First-principles data

Within SCAN+rVV10, Pb substituting for Ge in Sn4GeSi3 (Amm2) (1 in 4) (remark: doubtful: it includes the strain energy of another functional's geometry) is found to have a ΔE_sub of 0.5 eV.

InAlBi2 (I-42d) was studied in PBEsol, where its lowest optical-branch frequency at the BZ center (negative for an imaginary mode) equals 26.23 1/cm.

a CaCu9Cd2(100) slab (P4/mbm, #127) (8.3 Å thick film) was studied in LDA (remark: doubtful: it includes the strain energy of another functional's geometry), where its surface energy σ equals 1.9 J/m².

Within HISS, the (110) surface of ZnCN2 (I-42d) (6.2 Å film) (remark: doubtful: the cells may differ in a second way, such as a distortion that only some of them made, so their differences needn't come from the stated change) is found to have an electron affinity of 2.0 eV.

A Sb-for-Ta substitution (site 3 of 4) in Ta4MoSe10 (Cm, #8) (1/12 substitution) was studied in r2SCAN+D3(BJ), where its density of states within about 0.4 eV of the Fermi energy equals 0.464 states/eV per atom.

Within HSE06, DyNi2Si2 (I4/mmm, #139) is found to have a total magnetic moment per atom of 1.0 μB/atom.

Within PBEsol+D3(BJ), InGa5TeSeS4 (Cm) (remark: doubtful: it includes the strain energy of another functional's geometry) is found to have a ΔH_mix relative to InGa5TeSe5 (Cm) and InGa5TeS5 (Cm) of -2.328 meV/atom.

Within HSE06, a RhPdZnGa(110) slab (P4mm, #99) (6.4 Å thick film) is found to have a calculated band-gap energy of 0.0 eV.

Pb substituting for As in La4SnAsS2 (P2/m) (1 in 4) was studied in LDA (remark: doubtful: it includes the strain energy of another functional's geometry), where its ΔE_sub equals 2.2 eV.

La2YAg6Al6 (Fmmm) was studied in PET-OMat-S (machine-learned potential), where its G_Hill equals 20.73 GPa, its polycrystalline Young's modulus (Hill) equals 57.02 GPa, its max. Γ phonon freq. (computed cell) equals 263.2 1/cm, its ΔH_mix relative to YAg2Al2 (I4/mmm) and LaAg2Al2 (I4/mmm) equals 2.028 meV/atom, its ν (Hill average) equals 0.375 and its aggregate compressional wave velocity V_P equals 4.119 km s⁻¹.

Within PET-OMAD-S+D3(BJ) (machine-learned potential), a Se-for-S substitution (2-fold site) in SbAsS3 (Pnma, #62) (1/24 substitution) is found to have a ΔE_sub of 0.3 eV.

Within PBEsol, CaSnSeO6 (P312) is found to have an atomic volume of 13 Å³ per atom.

A Nb-for-Hf substitution in L21 HfNi2Sn (1/8 substitution) was studied in PBEsol, where its density of states within about 0.4 eV of the Fermi energy equals 0.512 states/eV per atom.

Within SOGGA, a Cd-for-Mn substitution in V3CrMn (C2/c, #15) (1/6 substitution) is found to have a density of states within about 0.4 eV of the Fermi energy of 0.788 states/eV per atom.

An Ir-for-Ti substitution in corundum-type titanium(III) oxide (R-3c, #167) (1/16 substitution) was studied in HSE06 (remark: doubtful: a missing or small moment may come from starting with too little spin, or none), where its ΔE_sub equals 7.5 eV.

Within HSE06, Nb2Ru2CN (Imma, #74) is found to have a density of states within about 0.4 eV of the Fermi energy of 0.385 states/eV per atom, a G_Hill of 191.2 GPa, a polycrystalline Young's modulus (Hill) of 476.5 GPa, a max. Γ phonon freq. (computed cell) of 721.9 1/cm, a ν (Hill average) of 0.246 and an aggregate compressional wave velocity V_P of 7.676 km s⁻¹.